Calculated properties

Q: What does r2SCAN+rVV10 give for the reaction Si-N + CH3OH → Si-OCH3 + H-N of one molecule with one Si-N bond in a-SiBCN containing 8 at.% H (Si₂₈B₂₄N₅₄C₈H₁₀ cell) (at one 1.77 Å bond picked for a low transition state, with the attacked Si bonded to 3 N and 1 C, and the leaving N to 1 H, 1 B and 1 Si at angles of 108° and 146° to the bond, before the molecule comes) (remark: the glass is a bond-switching model)?
A: The Bader charge of the attacked Si is 2.99 e and the Bader charge of the leaving N is -1.93 e.

Task: estimate the r2SCAN with a full core hole result for an O atom (neighbours Zn at 2.01 Å (which has 5 O), In at 2.13 Å (5 O), In at 2.15 Å (6 O), In at 2.55 Å (5 O)) in amorphous multicomponent oxide with In, Ga and Zn cations in a mole ratio of 5:1:6 (quenched, defect-free, sample ID 6, 1 eV broadening applied, energy calibrant: measured ZnO peak) (remark: such values missed their lab check; a learned potential made the glass).
Answer: onset of the O K-edge absorption (where the cross-section reaches 0.25 Mb) 531.64 eV, centroid of the O K-edge absorption (over 528 to 548 eV) 538.02 eV, peak energy of the O K-edge absorption (1st of 3 peaks) 533.6 eV, peak energy of the O K-edge absorption (2nd of 3 peaks) 537.2 eV and peak energy of the O K-edge absorption (3rd of 3 peaks) 539.3 eV

Q: What does HSE06 give for a hafnium–oxygen divacancy in monoclinic HfO₂ (O site, CN = 3 (Hf), d_avg = 2.08 Å, M = 0 μB (q = 0), 1 μB (q = -1), metastable at q = 0) (remark: one charge is never the lowest (negative U); such values missed their lab check)?
A: The relaxation energy (charge -1, from the geometry of charge 0) is 3.91 eV.

Task: estimate the r²SCAN result for BP (space group F-43m) (in tension along [111], other stresses relaxed).
Answer: Young's modulus (at small strain) 428 GPa

Task: estimate the r²SCAN result for an O atom (bonded to 1 In and 2 Ga at 1.83 to 2.05 Å) in amorphous In-Ga-O with In:Ga = 1:2 (quenched structure 6, no defects) (remark: such values missed their lab check; a learned potential made the glass).
Answer: quadrupole coupling C_Q of ¹⁷O 5.70 MHz and field-gradient asymmetry η 0.32

Task: estimate the r²SCAN result for an O atom (bonded to 2 Ga and 1 Zn; 2.58 Å from the defect) at an O vacancy holding two H (charge 0; as two H on metals; the missing O was bonded to 2 Ga and 1 Zn; nearest metals Ga at 1.7 Å, Ga at 2.0 Å, Zn at 2.4 Å, Zn at 3.0 Å and Zn at 3.3 Å) in amorphous Ga-Zn-O with Ga:Zn = 1:1 (remark: such values missed their lab check; a learned potential made the glass).
Answer: quadrupole coupling C_Q of ¹⁷O 4.41 MHz and field-gradient asymmetry η 0.55

Task: estimate the rev-vdW-DF2 result for cyclo[CH₂CH₂CH₂CH₂CHCH]* → cyclo[CH₂CH₂CH₂CHCHCH]* + H* on the Mo/Si-terminated tetragonal MoSi₂(110) surface (remark: not checked against measurements).
Answer: reaction energy (each species adsorbed separately) 0.34 eV

Task: estimate the PBEsol on r2SCAN geometries result for Pt migration by the vacancy mechanism in MoP (space group P-6m2) (on P's site, paired with a vacancy of P) (remark: not checked against measurements).
Answer: solute-vacancy binding energy (positive if they attract) 0.14 eV

Q: What does r²SCAN give for an O atom (bonded to 1 In and 3 Ga; 2.56 Å from the defect) at an O vacancy holding one H (charge -1; as H on metal; the missing O was bonded to 1 In and 2 Ga; nearest metals Ga at 1.6 Å, Ga at 1.6 Å, In at 2.3 Å, In at 3.4 Å and Ga at 3.6 Å) in amorphous In-Ga-O with In:Ga = 1:1 (remark: such values missed their lab check; a learned potential made the glass; metals trap two of the electrons, and in HSE06 such forms are almost never as stable as charge +1; the sign means little, as η is near 1)?
A: The quadrupole coupling C_Q of ¹⁷O is 3.04 MHz and the field-gradient asymmetry η is 0.98.

Q: What does r2SCAN+rVV10 give for the etch step *AlF2 + *O + HF(g) + HF(g) → *AlF2-F + *O-H + HF(g) (HF splitting its H-F bond over AlF2 and O, with a second HF as the proton's relay) on fluorinated alpha-phase Al₂O₃(0001) carrying 5.1 on-top F and 5.1 bridging F per nm² (cell area 1.37 nm²) (remark: not checked against measurements; a barrierless path may exist; a better way to the gas may need less; a higher saddle may lie on the way; other bonds change too; the molecule first splits at other atoms; the saddle covers only a later part of the step)?
A: The overall barrier (largest rise from any state to a later one, desorption included) is 1.19 eV.

Task: estimate the RPBE//rev-vdW-DF2 result for loss of C₂H₅ from adsorbed Al(C₂H₅)₃, giving Al(C₂H₅)₂* and C₂H₅*, on Al-terminated Al₃Ta(110) already carrying 2.9 N(CH₃)₂ per nm² (supercell area of 1.4 nm²) (remark: the layer rearranges into a higher form than its reference, and a lower one may exist; it binds differently on the clean surface; the clean surface's value is doubtful).
Answer: energy of the transition state less that on the clean surface, both relative to the gas 1.73 eV

Q: What does HSE06-D3(BJ)//r2SCAN+rVV10 with a ωB97M-V cluster correction give for the etch step (*CH2)(*O)2SiF + H(g) → (*CH2)(*O)SiHF + *O• (H• breaking the Si-O back bond, from the Si side; CH2 in place of one of the site's O neighbours) on (101)-oriented α-cristobalite SiO₂ with 4.9 single surface silanol groups per square nanometer (cell area 1.63 nm²) (remark: r2SCAN+rVV10 missed its lab check on barriers; a lower path may exist; semilocal DFT tends to lower or remove radicals' barriers; the saddle may be that of another motion)?
A: The activation barrier (from the adsorbed state) is 2.14 eV, the transition-state energy (relative to the separated reactants) is 2.13 eV, the reverse barrier is 0.04 eV and the overall barrier (largest rise from any state to a later one) is 2.14 eV.

Q: What does HISS + one-dimensional multiphonon theory with HSE06 coupling give for a S-for-O substitution in monoclinic Ga₂O₃ (3-coordinate O site, mean O–Ga bond length 1.91 Å, spin-only moments 1 μB (charge +1) and 0 μB (charge 0)) (remark: one charge is never the lowest (negative U); the host also self-traps holes; such values missed their lab check badly, and real capture can be far faster)?
A: The direct multiphonon capture cross-section at 300 K (hole capture at charge 0) is 2.7e-15 cm².

Q: What does r²SCAN give for interstitial Cr (Crᵢ) diffusion in TaN (space group P6̄m2)?
A: The Bader charge of Cr (at the transition state) is 0.52 e, the magnetic moment of Cr (at the transition state) is 0.6 μB, the relaxation volume (at the transition state) is 19.5 Å³, the shortest Cr-N distance (at the transition state) is 1.69 Å and the shortest Cr-Ta distance (at the transition state) is 2.11 Å.

Task: estimate the rev-vdW-DF2 result for an ordered monolayer of the alkene C9H10 (Si-H* + R-CH=CH2 → Si-CH2CH2R*, R = benzyl) on H–Si(100)-2×1 (two H per dimer, one on each Si) (molecules packed at 3.38 per nm², 2 to a cell) (remark: this kind of calculation missed its lab check; such tilts were far too large).
Answer: mean tilt of the tails from the surface normal 54 degrees

Q: What does HISS give for Sn on Mg's site in MgO (space group Fm-3m) (net spin 0 μB at charge +2 and 1 μB at charge +1) (remark: one charge is never the lowest (negative U))?
A: The mass-weighted displacement ΔQ between the charge states (+2/+1) is 1.38 amu^½ Å and the largest displacement of an atom between the charge states (+2/+1) is 0.13 Å.

Task: estimate the r2SCAN+rVV10 result for a Ru monomer at a close-packed step on V(110) (remark: this method missed its lab check on barriers).
Answer: hopping barrier on the upper terrace 0.311 eV, barrier for descending the step by a hop, from its upper edge 1.860 eV, Ehrlich-Schwoebel barrier by a hop (descent saddle less terrace saddle) 1.832 eV, barrier for descending the step by exchange, from its upper edge 0.304 eV and Ehrlich-Schwoebel barrier by exchange (descent saddle less terrace saddle) 0.276 eV

Task: estimate the PBE0-D3(BJ)/SMD//B3LYP-D4 result for Si-H oxidation in Si(OSiH₃)₂(SiH₃)-H by H₂O₂ with HCl in water (Si native oxide cluster model) (concerted oxidation pathway, 3 extra explicit waters, 1 mol L⁻¹ pre-associated etchant) (remark: this method missed its lab check).
Answer: Gibbs energy of the reactant complex relative to the separated reactants (25 °C) 31.4 kJ/mol, Gibbs energy of the transition state relative to the separated reactants (Si-O forms, H-O forms, Si-H breaks, O-O breaks and 2 H transfers, 25 °C) 116.0 kJ/mol and Gibbs energy of the product complex relative to the separated reactants (25 °C) -440.1 kJ/mol

Task: estimate the DD-PBE0 on HSE06 geometries result for a Mg-for-B substitution paired with a Si-for-B substitution in BN (space group F4̄3m) (charge +1, spin 1/2, about Cs symmetry, nucleus: N with 4 B at 1.56 to 1.57 Å, 2.32 Å from the atom with the most spin).
Answer: isotropic ¹⁴N hyperfine coupling a 5.32 MHz, axial ¹⁴N hyperfine coupling b (A∥ = a + 2b) 4.66 MHz, quadrupole coupling eQVzz/h of ¹⁴N 0.60 MHz and net spin on the atom (in its Voronoi cell) 0.072 electrons

Task: estimate the r²SCAN result for a Sb-for-Cd substitution in zinc-blende CdTe (total magnetization (μB): 1 for q = +2, 0 for q = +1) (remark: one charge would lose its carrier to a band; from an extrapolated curve; such barriers missed their lab check, and real ones can be far lower).
Answer: classical capture barrier from the configuration-coordinate curves (electron capture at charge +2) 1.17 eV

Task: estimate the ωB97M-V/SMD//B3LYP-D4 result for the second intermediate in the aqueous cleavage of the Si-H bond of SiH(NH2)2-H (a cluster model of hydrogen-rich nitride or polysilazane) by water (3 further explicit waters, in pure water, associative path; at this point: adduct).
Answer: Si-H Wiberg bond order (bond to the leaving group) 0.85, intrinsic atomic orbital charge on the central Si 1.28 e, intrinsic atomic orbital charge on the leaving H -0.23 e and Si-O Wiberg bond order (new bond) 0.58

Q: What does r2SCAN-D4/SMD//B3LYP-D4 give for the aqueous cleavage of the Si-O bond of Si((CH2)3NH2)(OH)2-OSiH3 (a cluster model of a low-k film or a silane's monolayer) by water (helped by H3PO4) (associative pathway, 3 additional explicit waters, etchant concentration 1 mol/L) (remark: this method missed its lab check; in ωB97M-V/SMD it lies below a neighboring minimum, so is no barrier from that side)?
A: The Gibbs energy of the first transition state relative to the separated reactants (Si-O forms and H transfer, 25 °C) is 25.3 kJ/mol.

Task: estimate the HISS result for interstitial N near the interface of amorphous HfO2 on amorphous InGaZn4O7 (0.6 Å into the amorphous HfO2 from interface 2, bonded to 3 O at charge +5, bonded to 1 Hf + 1 In + 1 O + 1 Zn at charge -1) (remark: one site in one model; includes a wider rearrangement of the stack; its depth differs with its charge; the same calculation in HSE06 missed its lab check).
Answer: effective correlation energy U (charge +1) -0.16 eV

Q: What does r²SCAN give for Ca on Al's site next to interstitial H in wurtzite AlN (space group P63mc) (charge 0, Cs symmetry, local vibrational mode: the highest of 3, mainly a stretch of N-H)?
A: The share of the mode's kinetic energy (on the defect's H) is 0.94, the share of the mode's kinetic energy (on an N 1.02 Å from the defect's H) is 0.06 and the angle of the motion from the c axis (for the defect's H) is 71 degrees.

Q: What does HSE06 on r2SCAN+rVV10 geometries give for Ce-doped monoclinic ZrO₂ (P21/c) with 6.25% of cation sites substituted (εxx = εyy = +3% referred to the polar phase's (001) plane, this phase's own lowest-energy orientation, one SQS realization, Zr₃₀Ce₂O₆₄) (remark: not checked against measurements)?
A: The energy relative to the polar Pca21 film is -116.1 meV per formula unit.

Task: estimate the r2SCAN molecular dynamics result for the recoil ejection of SiBr from the surface of β-Si3N4(0001) with 6.0 NH2 and 6.0 NH per nm², then modified (NH2 replaced by Br: 0.7 per nm²) (kick along the outward normal to the group SiBr as a whole, which has 3 Si-N bonds to the surface and whose Si lies 2.30 Å below the highest atom, 1.50 nm² cell at 0 K, one trajectory after a recoil of 64.16 eV, the departing fragment being the kicked atoms with any ligands that hung on them, less any that have broken away).
Answer: kinetic energy of the departing fragment along the normal (at 36.67 fs) 45.24 eV, kinetic energy of the departing fragment along the normal (at 41.91 fs) 43.54 eV, kinetic energy of the departing fragment along the normal (at 87.02 fs) 1.03 eV and kinetic energy of the departing fragment along the normal (at 105.52 fs) 0.94 eV

Q: What does r²SCAN give for Cl on O's site in monoclinic ZrO2 (space group P21/c) (on the O site with 3 Zr neighbours at a mean 2.09 Å, net spin 0 μB at charge +1 and 1 μB at charge 0) (remark: the host also self-traps holes; such energies were too low in their lab check)?
A: The vertical emission energy if radiative (hole capture at charge 0) is 3.42 eV.

Q: What does HSE06 ΔSCF on r2SCAN geometries give for an In atom (neighbours O at 2.11, 2.14, 2.20, 2.21 and 2.39 Å; H at 1.85 Å; nearest metal Ga at 3.23 Å; 1.85 Å from the defect) at an O vacancy holding two H (charge 0; as two H on metals; the missing O was bonded to 3 In and 1 Ga; nearest metals Ga at 2.1 Å, In at 2.2 Å, In at 2.2 Å, In at 2.3 Å and In at 3.6 Å) in amorphous In-Ga oxide (In:Ga = 3:1) (remark: not checked against measurements; a learned potential made the glass)?
A: The core-level In 3d binding-energy shift (relative to its element's mean in the defect-free film) is -0.38 eV.

Task: estimate the r2SCAN on HSE06 geometries result for an Au-for-Si substitution in 3C-SiC (space group F4̄3m) (3C polytype, charge -1, spin 1, about C3v symmetry, nucleus: Si with 4 C at 1.83 to 1.89 Å, 3.16 Å from the atom with the most spin, mean of 3 alike) (remark: the ground state is unsure).
Answer: net spin on the atom (in its Voronoi cell) 0.001 electrons

Q: What does r²SCAN give for interstitial In near the interface of amorphous Al2O3 on amorphous InGaZn4O7 (0.7 Å into the amorphous InGaZn4O7 from interface 2, bonded to 5 O at charge +3, bonded to 5 O at charge +1) (remark: one site in one model; shallow levels aren't counted; includes a wider rearrangement of the stack; the defect moves or rebonds away from this site)?
A: The stable charge across the gap of amorphous InGaZn4O7 is 3 e.

Q: What does r²SCAN give for Mo₅Si₃ (space group I4/mcm) (structure type W₅Si₃, shear plane (110), shear direction [001], other σij = 0)?
A: The distance between the Mo-Si neighbours that the load stretches most (at 0% shear strain) is 2.587 Å, the distance between the Mo-Si neighbours that the load stretches most (at 1.4% shear strain) is 2.602 Å, the distance between the Mo-Si neighbours that the load stretches most (at 3.5% shear strain) is 2.625 Å, the distance between the Mo-Si neighbours that the load stretches most (at 7% shear strain) is 2.669 Å, the distance between the Mo-Si neighbours that the load stretches most (at 10.5% shear strain) is 2.721 Å and the distance between the Mo-Si neighbours that the load stretches most (at 14% shear strain) is 2.784 Å.

Task: estimate the HSE06-D3//r2SCAN+rVV10 result for CH₄ on the GaAs(100) 2×2 reconstruction, As-dimer terminated, one H per dimer (coverage 0.78 × 10¹⁴ cm⁻², molecular state) (remark: not checked against measurements).
Answer: adsorption energy (negative if bound) -0.21 eV